Simulation summary

scalar-relativistic LDA gives a pair of neutral Lu atoms in vacuum (spin treatment: unrestricted, state: lowest found) (remark: unlike r2SCAN's) a net unpaired electron count at an internuclear distance of 1.2 Å of 0.00, a net unpaired electron count at an internuclear distance of 1.8 Å of 0.00 and a net unpaired electron count at an internuclear distance of 2.2 Å of 2.
r²SCAN gives a Ga atom (bonded to 5 O; to 4 O without the defect; 3.43 Å from the defect) at interstitial H (charge -1; as a hydroxyl; nearest metals Zn at 2.4 Å, Zn at 2.5 Å, Ga at 2.6 Å, Zn at 2.7 Å and Ga at 2.9 Å) in amorphous gallium-zinc oxide (1:1 Ga:Zn) (remark: such values missed their lab check; a learned potential made the glass; metals trap two of the electrons; the sign means little, as η is near 1) a ⁷¹Ga NMR quadrupolar coupling parameter C_Q of -8.5 MHz and an EFG asymmetry parameter η of 0.98.
HSE gives a defect pair of N on the O site and Si on the Y site (N_O–Si_Y) in cubic Y2O3 (charge -1, spin 1/2, on the Y site with 6 O at a mean 2.28 Å, about C1 symmetry, nucleus: Y with 6 O at 2.22 to 2.78 Å, 3.89 Å from the atom with the most spin) (remark: this charge is never the stable one) a ∫(ρ↑ − ρ↓) dV over the atom's Voronoi cell of 0.217 electrons, a Ns↑ − Ns↓ in the atom's PAW sphere of 0.015 electrons, an atomic p spin population ρp (PAW sphere) of 0.041 electrons, a Nd↑ − Nd↓ in the atom's PAW sphere of 0.088 electrons and a f-electron spin density integrated over the atomic PAW sphere of 0.003 electrons.
PBE0-D3(BJ)/SMD//B3LYP-D4 predicts that the aqueous cleavage of the Si-Si bond of SiF3-SiH2CH3 (a cluster model of carbon-doped silicon) by F⁻ (1 M etchant, 3 more waters treated explicitly, associative channel) (remark: this method missed its lab check; no saddle was found, so a constrained structure stands in for it) has a free energy of the Si–F bond-forming transition state TS1 relative to the isolated reactants at 25 °C of 34.0 kJ mol⁻¹.
r2SCAN on HSE06 geometries predicts that a defect pair of Al on the Hf site and La on the Zr site (Al_Hf–La_Zr) in ordered Hf0.5Zr0.5O2 (space group Pc, no. 7) (polar orthorhombic phase, Hf and Zr in alternate (001) planes, charge -1, spin 1/2, about C1 symmetry, nucleus: O with 2 Zr at 2.04 to 2.17 Å and 1 Hf at 2.13 Å, 4.57 Å from the atom with the most spin) (remark: this charge is never the stable one; in a test radical the isotropic part was over 25% off the all-electron value) has an a_iso(¹⁷O) of -8.43 MHz and a uniaxial hyperfine constant b of the oxygen-17 nucleus (A∥ = a + 2b) of -7.10 MHz.
RPBE ΔSCF on r2SCAN+rVV10 geometries gives a C atom (bonded to 2 H and 2 C; one of 2 alike) of intact adsorbed BuSH on pristine NiAl (110) facet (adsorbate coverage of 1.08 per nm²) (remark: not checked against measurements; the hole is probably overscreened in this small cell) a core-level C 1s binding-energy shift (relative to C bonded to 2 H and 2 C in gaseous BuSH, the lower in binding energy of 2 such, after adding the adsorbate-free surface's work function) of -0.82 eV.
r2SCAN + harmonic transition-state theory predicts that interstitial Br diffusion in orthorhombic RhSi (space group Pnma, no. 62) (kick-out configuration with Br in place of Si at the energy minimum, transport along the fastest axis [010], 1 bar Br2 atmosphere, hypothetical dilute solution with no compound forming) (remark: not checked against measurements; the lowest interstitial has a host atom off its site, which may take a high barrier to reach; the small cell strains the interstitial, raising its energy; the small cell strains the saddle, raising its energy; a lower path may have been missed) has a common logarithm of the permeability coefficient in atoms per metre per second at 100 °C of -87.4, a common logarithm of the permeability coefficient in atoms per metre per second at 400 °C of -40.7 and a common logarithm of the permeability coefficient in atoms per metre per second at 800 °C of -18.9.
r2SCAN with semicore states predicts that an O atom (bonded to 2 In and 2 Ga at 1.88 to 2.39 Å) in amorphous In-Ga-Zn oxide (In:Ga:Zn = 3:2:1) (defect-free, quenched sample 4) (remark: such values missed their lab check; a learned potential made the glass) has an oxygen-17 quadrupolar coupling C_Q of -2.39 MHz.
HSE06 on r2SCAN geometries gives an O atom (bonded to 4 Zn; 3.24 Å from the defect) at an O vacancy holding one H (charge +1; as H on metal; the missing O was bonded to 1 In and 3 Zn; nearest metals In at 1.8 Å, Zn at 2.1 Å, Zn at 2.3 Å, Zn at 3.1 Å and Zn at 3.3 Å) in amorphous indium-zinc oxide (1:1 In:Zn) (remark: such values missed their lab check; a learned potential made the glass; includes a lasting rearrangement of the glass) an oxygen-17 quadrupolar coupling C_Q of 2.17 MHz.
PBEsol ΔSCF on r2SCAN geometries predicts that a defect pair of N on the O site and Sr on the La site (N_O–Sr_La) in rhombohedral LaAlO3 (space group R-3c, no. 167) (charge +2, atom: Sr with 11 O at 2.54 to 3.04 Å, 1 N at 2.64 Å and 2 Al at 3.16 to 3.21 Å, part of the defect) (remark: such values missed their lab check, which had only other elements) has a Sr 3d XPS chemical shift vs. Sr on the La site (q = -1) of 0.51 eV.
LAK on r2SCAN geometries gives an In atom (bonded to 5 O; 3.73 Å from the defect) at an O vacancy (charge +2; the missing O was bonded to 3 In and 1 Zn; nearest metals Zn at 2.0 Å, In at 2.4 Å, In at 2.5 Å, In at 2.6 Å and In at 3.3 Å) in amorphous In-Zn oxide (In:Zn = 2:1) (remark: such values missed their lab check, which had only other elements; a learned potential made the glass) a ¹¹⁵In quadrupolar coupling constant C_Q of -244 MHz.
HSE predicts that a silicon vacancy with 2 added hydrogen atoms near the interface of HfO2 on silicon(001) (3.1 Å below the upper HfO2/Si(001) interface (interface 1), in the Si) (remark: one site in one model; includes a wider rearrangement of the stack; its rebonding leaves an atom further out short of a bond; not checked against measurements) has a binding energy of 2 H atoms with respect to free atoms, positive for bound, Fermi level at the middle of the Si band gap of 5.45 eV.
LAK on r2SCAN geometries predicts that an In atom (neighbours O at 2.05, 2.09, 2.12, 2.19 and 2.34 Å; nearest metal Ga at 2.95 Å; 2.66 Å from the defect) at an O vacancy (charge +1; the missing O was bonded to 2 In, 1 Ga and 1 Zn; nearest metals Ga at 2.2 Å, Zn at 2.2 Å, In at 2.4 Å, In at 2.7 Å and In at 3.2 Å) in a-In–Ga–Zn–O with cation ratio In:Ga:Zn = 2:1:1 (remark: not checked against measurements; a learned potential made the glass; the isotropic part lacks core polarization; this form is never the stable one in HSE06) has an A_iso(¹¹⁵In) of 230 MHz, a ¹¹⁵In hyperfine coupling tensor principal component (smallest in magnitude) of 212 MHz, a ¹¹⁵In hyperfine interaction along the principal axis of second-strongest coupling of 216 MHz and a ¹¹⁵In hyperfine interaction along the principal axis of strongest coupling of 263 MHz.
HSE06 ΔSCF on r2SCAN geometries gives a defect pair of Mg on the Al site and Y on the Al site (Mg_Al–Y_Al) in AlN (charge -1, atom: Y with 5 N at 2.12 to 2.90 Å, part of the defect) (remark: such values missed their lab check, which had only other elements) an Y 3d XPS chemical shift vs. Y on the Al site (q = 0) of -0.66 eV.
GGA-PBEsol gives Ag at the Σ3 (112)[1-10] symmetric tilt grain boundary in fcc Ir (one solute atom per 0.72 nm²) (remark: only its sign in r2SCAN was checked against measurements) a Rice-Wang embrittlement energy per solute atom, signed negative for embrittlers and positive for cohesion enhancers, solute at its lowest-energy site on either fracture surface of -1.57 eV.
GGA-PBEsol predicts that Al0.75Sc0.25N in the NaCl (B1) structure containing 2.08% magnesium and 2.08% silicon on the metal sites (fully relaxed, single Al34Sc12SiMgN48 SQS) (remark: the same calculation in HSE06 missed its lab check) has a computed band gap Eg (counting any defect levels) of 1.7 eV.